Calculations on the reaction Si-O-H* + AlMe3 → Si-O-AlMe2* + CH4 (next cycle's ligand exchange; following O-H* + SiCl4 → O-SiCl3* + HCl and then O-SiCl3* + H2O → O-SiCl2(OH)* + HCl and then O-SiCl2(OH)* + H2O → O-SiCl(OH)2* + HCl and then O-SiCl(OH)2* + H2O → O-Si(OH)3* + HCl; the grafted Si is bonded to one O of the surface) on SiO₂(101) (α-cristobalite, 4.9 single silanols/nm²) (cell area 1.63 nm²) with r2SCAN+rVV10 yield a TS bond length of the new H-C bond of 1.56 Å, a TS bond length of the new Al-O bond of 1.89 Å, a saddle-point distance R(O···H) of the bond broken in the reaction of 1.13 Å, a saddle-point distance R(Al···C) of the bond broken in the reaction of 2.09 Å and a lower bound on the imaginary barrier frequency ω‡ of 973 cm-1.
Calculations on the reaction O-H* + MnCp2 → O-Mn(C5H5)* + CpH (first ligand exchange) on OH-terminated α-Al₂O₃(0001) with a bridging-OH coverage of 15.3 per nm² (1.37 nm² supercell) with r2SCAN+rVV10 (remark: the saddle covers only a later part of the step) yield a d(H–C) at the TS (bond formed) of 1.28 Å, a d(Mn–O) at the TS (bond formed) of 2.08 Å, a transition-state interatomic distance of the O–H bond broken in the reaction of 1.42 Å, a TS bond length r(Mn–C), shortest of 5 bonds broken in the reaction of 4.20 Å, a TS bond length r(Mn–C), longest of 5 bonds broken in the reaction of 6.39 Å and a lower-bound estimate of the transition structure's imaginary frequency of 594 cm-1.
With r2SCAN+rVV10, we obtain for the reaction CH3* → CH2* + H* (decomposition of an adsorbed fragment; the group's H moves to a surface C atom that is bonded to its site) at two bonded surface atoms (C-CH3 and bare C) on diamond(110) that is otherwise H-covered (cell area 1.07 nm²) a TS bond length of the new H-C bond of 1.41 Å, a saddle-point distance R(C···H) of the bond broken in the reaction of 1.46 Å and a lower bound on the imaginary barrier frequency ω‡ of 2125 cm-1.
With r2SCAN+rVV10, we obtain for the reaction O-H* + Zr(MeCp)2Me(OMe) → O-Zr(MeCp)2(OMe)* + CH4 (first ligand exchange) on hydroxylated monoclinic ZrO₂ (1̄11) with a bridging OH density of 4.5 nm⁻² (cell area 1.33 nm²) a TS bond length of the new H-C bond of 1.47 Å, a TS bond length of the new Zr-O bond of 2.11 Å, a saddle-point distance R(O···H) of the bond broken in the reaction of 1.16 Å, a saddle-point distance R(Zr···C) of the bond broken in the reaction of 2.69 Å and a lower bound on the imaginary barrier frequency ω‡ of 1026 cm-1.
With r2SCAN+rVV10, we obtain for the reaction O-ZnEt* + H2O → O-Zn(OH)* + C2H6 (co-reactant's ligand exchange; following O-H* + ZnEt2 → O-ZnEt* + C2H6; the grafted Zn is bonded to one O and one OH of the surface) on hydroxylated m-HfO₂(1̄11) (2.3 terminal OH nm⁻², 2.3 bridging OH nm⁻²) (1.31 nm² supercell) a d(H–C) at the TS (bond formed) of 1.40 Å, a d(Zn–O) at the TS (bond formed) of 2.54 Å, a transition-state interatomic distance of the O–H bond broken in the reaction of 1.27 Å, a transition-state interatomic distance of the Zn–C bond broken in the reaction of 2.08 Å and a lower-bound estimate of the transition structure's imaginary frequency of 1148 cm-1.